DFT results

Crystal & System & Theory & Bond length from Ga to the ligand's carbonyl O [Å] & Shortest Ga–OH2 bond length [angstrom] & Longest Ga–O(aqua) distance [angstrom] \\
\hline
aqueous-phase [Ga(CH4N2O)(H2O)5]3+ & octahedral, singlet, ligand bound by 1 carbonyl O; ligand, in any protonation state: urea & B3LYP-D4/C-PCM with no outer waters & 1.920 & 2.000 & 2.024 \\